According to HISS, Ga vacancy (V_Ga) near the heterojunction of pseudomorphic Al0.25Ga0.75N with GaN(0001) (depth 1.0 Å in GaN, interface 1 = Ga-polar (0001) GaN meeting Al0.25Ga0.75N, 4 N nearest neighbours) (remark: one site in one model; shallow levels aren't counted; the defect moves or rebonds away from this site; a broken-symmetry spin state) has a stable charge with the Fermi level at the VBM of GaN of 3 e and a stable charge with the Fermi level at the CBM of GaN of -3 e.
At the HSE06 hybrid DFT level, Ge on Ga's site with added H near the interface of Al2O3 on GaN(0001) (3.5 Å into the GaN from interface 1, the Ga face, (0001), of GaN against Al2O3) (remark: one site in one model; shallow levels aren't counted; the passivant doesn't stay bonded at the defect; its depth differs with its charge) shows a stable charge with the Fermi level at the VBM of GaN of 2 e and a stable charge with the Fermi level at the CBM of GaN of 0.00 e.
According to HSE06 hybrid DFT, an N vacancy plus H close to the interface between Si3N4 and a polar face of GaN (6.0 Å deep in GaN, interface 2, N-face (000-1) GaN/Si3N4) (remark: one site in one model; shallow levels aren't counted; the passivant doesn't stay bonded at the defect) has a stable charge with the Fermi level at the VBM of GaN of 2 e and a stable charge with the Fermi level at the CBM of GaN of 0.00 e.
At the HSE06 hybrid DFT level, a Ga vacancy near the interface of SiO2 on the polar faces of GaN (3.3 Å into the GaN from interface 1, the Ga face, (0001), of GaN against SiO2) (remark: one site in one model; shallow levels aren't counted; the defect moves or rebonds away from this site) shows a stable charge with the Fermi level at the VBM of GaN of 3 e and a stable charge with the Fermi level at the CBM of GaN of -3 e.